Simulation summary

An F atom (bonded to Si of the surface) of reacted HF (split into F (on Si) and H (on Si)) on bare (010) surface of NiSi (space group Pnma, b < a and b < c) (coverage = 0.89/nm2) was studied in r2SCAN ΔSCF on r2SCAN+rVV10 geometries (remark: its lab check passed, but had no case like this; the thin slab distorts; the surface is metastable, as it has a lower form; other products may be lower), where its F 1s BE (vs. E_F, one-point calibration to experiment) equals 685.06 eV.
Within r2SCAN + Landauer transport, Mn_Al substitution at the Σ3 (112)[1-10] STGB in CsCl-type RuAl (with 4.59 solute atoms per square nanometre) (remark: this method missed its lab check on pure metals' clean boundaries; what a magnetic solute adds depends strongly on the functional; may not be converged) is found to have a change in specific resistance relative to the clean grain boundary of 0.338 fΩ m², an AR of 0.993 fΩ m², a mean electron reflection probability of 57.6 % and a Landauer conductance per unit area of 0.5799 ×10¹⁵ S/m².
Within HSE06 on r2SCAN geometries, an In atom (bonded to 5 O; 2.97 Å from the defect) at interstitial H (charge -1; as H on metal; nearest metals Zn at 1.6 Å, Zn at 1.7 Å, In at 3.0 Å, Zn at 3.3 Å and In at 3.4 Å) in amorphous indium-zinc oxide (2:1 In:Zn) (remark: such values missed their lab check, which had only other elements; a learned potential made the glass; usually not the lowest form at this charge) is found to have a nuclear quadrupole interaction constant C_Q(¹¹⁵In) of -247 MHz.
Within r2SCAN on HSE06 geometries, a N_Si center in beta-trisilicon tetranitride in P63/m, No. 176 (charge 0, spin 1/2, about C1 symmetry, nucleus: Si with 4 N at 1.71 to 1.79 Å, 2.8 Å from the atom with the most spin) is found to have a spin-up minus spin-down electron count in the atom's Voronoi cell of 0.008 electrons.
Interstitial As in zinc-blende GaAs in F-43m (charge 0, spin 1/2, about Cs symmetry, nucleus: Ga with 4 As at 2.44 to 2.46 Å, 5.6 Å from the atom with the most spin, mean of 2 alike) was studied in HSE06 hybrid DFT (remark: the isotropic part lacks core polarization), where its A_iso(⁶⁹Ga) equals 32.0 MHz and its b(⁶⁹Ga) (axial hf term, A∥ = a + 2b) equals 3.93 MHz.
Within r2SCAN meta-GGA, elemental tantalum (Ta) in Im-3m, No. 229 (pure shear stress on the (110) plane in the [1-10] direction) is found to have a lowest vibrational frequency of a small supercell strained 9.6% in shear (rigid translations removed, imaginary shown as negative) of 1.57 THz.
Within DD-r2SCAN, Cu on Hf's site in monoclinic HfO2 in P21/c (in its lowest form at each charge) (remark: the spin is unsure; the supercell may bias an open shell's anisotropy; not checked against measurements) is found to have a dE_f/dε_∥ ((001) biaxial strain, tension positive, charge state -1, E_F = E_VBM) of 87 meV/% and a strain derivative of the defect formation energy under uniaxial tension along [100], charge state -1, Fermi level at the VBM of -31 meV/%.
Within transition-state theory on ωB97M-V//r2SCAN+rVV10, the reaction Ru(PhEt)(Et-chd) → Ru(PhEt)* + Et-chd (Ru(PhEt)(Et-chd) = (1-ethyl-1,4-cyclohexadiene)(ethylbenzene)ruthenium) on model SiOCH: methylated a-SiO2, 2.8 Si-CH3 nm⁻², 1.4 OH nm⁻² (A = 1.45 nm², P = 10 Pa) (remark: r2SCAN+rVV10 missed its lab check on sticking probabilities; a lower path may exist; an upper limit; from a constrained structure, not a true saddle; one patch of a glass that a learned potential made; other bonds change too; the final products' energy is unknown; the product isn't quite the equation's; the slab may have a lower form; with estimated vibrations) is found to have a log10 of the net rate per site in s⁻¹ at 150 °C, for this reaction in the absence of competing ones of -12.4, a log10 of the net rate per site in s⁻¹ at 250 °C, for this reaction in the absence of competing ones of -10.5, a log10 of the net rate per site in s⁻¹ at 350 °C, for this reaction in the absence of competing ones of -9.2 and a log10 of the net rate per site in s⁻¹ at 450 °C, for this reaction in the absence of competing ones of -8.3.
Within DFT (PBEsol), polar orthorhombic (Pca21) Hf0.5Zr0.5O2 with Ce on 6.25% of the cation sites ((111) film at +3% biaxial strain, one quasi-random Hf15Zr15Ce2O64 cell, uniform polarization reversal with oxygen crossing the cation planes, through Pbcm) (remark: not checked against measurements) is found to have a ferroelectric switching barrier of 169.4 meV per formula unit, an energy of the switched state referenced to the as-built state, dopants staying on the same sites of -9.9 meV per formula unit and a P_s along c (ΔP/2) of 75.9 μC/cm².
NbCl4 in C2/m was studied in r2SCAN+rVV10//rev-vdW-DF2 (remark: not checked against measurements), where its harmonic-phonon reaction free energy for formation from solid Nb and Cl2 gas (200 °C, 1 bar) equals -1.288 eV atom⁻¹, its harmonic-phonon reaction free energy for formation from solid Nb and Cl2 gas (300 °C, 1 bar) equals -1.224 eV atom⁻¹ and its harmonic-phonon reaction free energy for formation from solid Nb and Cl2 gas (400 °C, 1 bar) equals -1.161 eV atom⁻¹.
gaseous SiF3O (name: trifluorosiloxy radical) was studied in binary-encounter-Bethe (BEB) theory on Hartree-Fock orbitals with an ωB97M-V threshold, where its maximum total electron-impact ionization cross section equals 5.80 Å².
An O atom (bonded to 1 In and 2 Ga; 3.57 Å from the defect) at interstitial H (charge +1; as a hydroxyl; nearest metals Zn at 2.4 Å, In at 2.5 Å, In at 2.8 Å, Ga at 2.9 Å and Zn at 2.9 Å) in In-Ga-Zn oxide (amorphous, 1:3:2 metal atomic ratio) was studied in r2SCAN meta-GGA (remark: such values missed their lab check; a learned potential made the glass; the sign means little, as η is near 1), where its ¹⁷O quadrupole coupling constant (C_Q) equals -3.96 MHz and its EFG asymmetry parameter η equals 0.91.
Within dielectric-dependent range-separated hybrid r2SCAN, Si adatom on a freestanding 2H-WS2 monolayer (remark: such values missed their lab check) is found to have a (0/1-) level relative to the valence band maximum of 2.95 eV, a (0/1-) level's depth below the conduction band minimum of -0.03 eV and an ε(0/-1) − E_vac of -3.48 eV.
the gas-phase reaction Zr(nPr)(NMe2)3 → ZrH(NMe2)3 + propene was studied in transition-state theory on r2SCAN-D4//PBE0-D3(BJ) (remark: not checked against measurements), where its log10 k∞ (s⁻¹) at 200 °C equals -0.7, its log10 k∞ (s⁻¹) at 300 °C equals 1.7 and its log10 k∞ (s⁻¹) at 400 °C equals 3.4.
Within r2SCAN+rVV10, the band of the Si-Si stretch of Si bonded to three C and Si (mixed with the motion of the slab's own bonds; one mode per cell) at the reacting site after the step Si-H* + SiMe3(NMe2) → Si-SiMe3* + HNMe2 on H-terminated Si(100)-(2×1) (one H per dimer atom) (1.2 nm² surface cell) (remark: not checked against measurements; this method's intensities are noisy on Si and Ge, and weak ones by twofold or more; the product may have lower forms; less sure, as it couples to atoms that were held) is found to have an IR intensity per cell with the field normal to the surface of 0.1 km/mol.
Within rev-vdW-DF2, CCHCH2CCCH2CH2CHO adsorbed on the Ru(0001) surface is found to have a net QTAIM charge on the adsorbate of -1.48 e, a Δφ on adsorption at 1.02 nm² per adsorbate of -0.88 eV and a highest harmonic vibrational frequency of the adsorbate of 3046 cm⁻¹.